First-principles data

dehydrated a-SiO2 (strained, exposed Si sites, 1.4 free OH nm⁻²), C atom (bonded to 3 H and C) of intact adsorbed acetic acid, coverage 0.69 per nm² by r²SCAN ΔSCF on r²SCAN+rVV10 geometries (remark: not checked against measurements; one small patch, and a learned potential made the glass; the surface is metastable, as it has a lower form; at best metastable, as a reacted form is lower) => C 1s core-level shift with respect to C bound to 3 H and another C in gaseous AcOH 0.82 eV, initial-state C 1s binding energy shift with respect to C bound to 3 H and another C in gaseous AcOH 1.52 eV, relaxation contribution to the C 1s chemical shift, referenced to carbon bonded to 3 H and one C in the free AcOH molecule -0.70 eV